Computed values

- GdMgAlSiN4 in No. 82: HSE06 cell volume per atom 11.5 Å³/atom
- Bi2Po3 in No. 12: r²SCAN+D4 shear modulus of elasticity 14 GPa, Young's modulus 35 GPa
- CsRh3O6 in C2/m, (101) surface: r²SCAN workfunction 3.64 eV
- MnPt2Cu in No. 123: r²SCAN formation enthalpy -0.49 eV atom⁻¹
- Ir2Pt2Cu in No. 164: r²SCAN shear modulus of elasticity 107 GPa, Young's modulus 285 GPa
- Ba2Sr3Ni2Sc4Si2O10 in No. 139: r²SCAN density 4.92 g cm⁻³, energy relative to competing phases 21 meV atom⁻¹, crystal binding energy relative to isolated atoms 5.99 eV atom⁻¹, total density of states (TDOS) at EF 0.09 per eV per atom
- K2ZnH4 in Pnma, (210) surface: r²SCAN specific surface energy 0.28 J/m^2
- In15GaS16(110) surface in No. 6: r²SCAN+rVV10 specific surface energy 0.56 J/m^2